First-principles data

compound; space group; case; theory; remark; result
CsCdAs; -; slab cut parallel to the (100) plane, about 9 Å thick (on the ordered crystal's own axes), with P for the outermost As; hybrid DFT (HSE06); -; theoretical smallest direct gap 1.127 eV
Mg2Ga; P63/mmc; -; hybrid DFT (HSE06); -; density of states within about 0.4 eV of the Fermi energy 0.357 states/eV per atom
SrMg9Ag2; P6/mmm; In incorporated on the Ag sublattice, 1 in 12; PET-OMat-S (machine-learned potential); -; substitutional energy 0.24 eV
Mn3Co; Fm-3m; (110) surface, 6.0 Å film; DFT-PBEsol; doubtful; E_surf 2.56 J/m²
(10-10)-oriented Zr2V3Ir surface; P63/mmc; 4.4 Å film; DFT (r2SCAN); -; density of states within about 0.2 eV of the Fermi energy 1.312 states/eV per atom
(110)-oriented Nb2WCrC2 surface; P4mm; 11.1 Å film; DFT (LDA); -; work function φ 4.76 eV
Gd3Ag3Si2Ge; P-62m; -; DFT (r2SCAN); -; magnetic moment per atom 2.35 Bohr magnetons per atom
(100)-oriented PtSnS surface; Pca21; 15.3 Å film; MS0; -; conduction band minimum below the vacuum level 4.64 eV
(110)-oriented Heusler Co2MnGa surface; Fm-3m; 6.0 Å film; vdW-DF-cx; -; magnetic moment per atom 1.11 Bohr magnetons per atom
Ti2AlC MAX phase; -; Fe incorporated on the Al sublattice, 1 in 8; DFT (r2SCAN); -; "density of states within about 0.4 eV of the Fermi energy 0.469 states/eV per atom; spin polarisation near the Fermi level -2.62 %; total spin magnetic moment of the cell 2.013 μ_B; largest single-site spin moment (m_max) 2.985 μ_B"
ScCuO2; -; (11-20) film, about 10 Å thick; DFT (LDA); -; conduction band minimum below the vacuum level 2.38 eV
Ba3ZnInGe2; C2/c; -; hybrid DFT (HSE06); -; density of states within about 0.4 eV of the Fermi energy 0.440 states/eV per atom